Computed values

crystal, system, theory, remark, metal-atom polar displacement along the armchair axis (s = 0.3 Å) [Å], metal-atom polar displacement along the armchair axis (s = 0.73 Å) [Å], metal-atom polar displacement along the armchair axis (s = 1.04 Å) [Å], metal-atom polar displacement along the armchair axis (s = 1.35 Å) [Å], metal-atom polar displacement along the armchair axis (s = 1.71 Å) [Å], metal-atom polar displacement along the armchair axis (s = 2.04 Å) [Å]
"2D SnSiSe₂ (SnS prototype), top Si+Se, bottom Sn+Se", "coherent polarization switching at fixed lattice, s = path length over all atoms", r2SCAN+rVV10, not checked against measurements, 0.48, 0.18, 0.16, 0.11, 0.16, 0.06